First-principles data

With r2SCAN meta-GGA, we obtain for Ti-for-Si substitutional defect at the coincidence heterointerface between C54 TiSi2(001) and N-terminated TiN(111) (one antisite atom per 1.38 nm², matched at 7:19 surface cells, rotated by 4.2°, TiN strained by -3.1% and -3.6%, with a the shortest axis and c the longest) (remark: this method missed its lab check; an idealized interface, with no sites tried inside the TiN; the fracture surfaces are metastable; the host has moments that may be an artifact; the conductor would break within itself first) a Rice–Wang ΔW_sep per antisite atom, antisite on the TiSi2 fracture surface (negative = embrittling) of 1.79 eV and a work-of-separation change per unit area with the antisite atom on the TiSi2 fracture surface of 0.21 J/m².
Calculations on Ir_Al at the IrAl(110)/α-quartz SiO2(0001) coincidence interface with O-terminated SiO2 (one antisite atom per 1.27 nm², matched at 10:6 surface cells, rotated by 0°, SiO2 strained by 1.4% and -0.6%) with DFT (PBEsol) (remark: the same calculation in r2SCAN missed its lab check; an idealized interface, with no sites tried inside the SiO2; the partner has distorted; the conductor would break within itself first; the fracture surfaces are metastable; the bare oxygen-rich face may have a lower form) yield a Rice–Wang ΔW_sep per antisite atom, antisite on the IrAl fracture surface (negative = embrittling) of -0.88 eV.
With r2SCAN meta-GGA, we obtain for Al substituting for Cu at the coincidence interface of Al-terminated θ-CuAl2(001) with Ta-terminated WC-type TaN(0001) (one antisite atom per 1.08 nm², matched at 3:15 surface cells, rotated by 15°, TaN strained by 0.1% and -3.7%) (remark: this method missed its lab check; an idealized interface, with no sites tried inside the TaN; the fracture surfaces are metastable; may depend strongly on the coverage; the host has moments that may be an artifact; the conductor would break within itself first) a Rice–Wang ΔW_sep per antisite atom, antisite on the CuAl2 fracture surface (negative = embrittling) of -0.56 eV and a work-of-separation change per unit area with the antisite atom on the CuAl2 fracture surface of -0.08 J/m².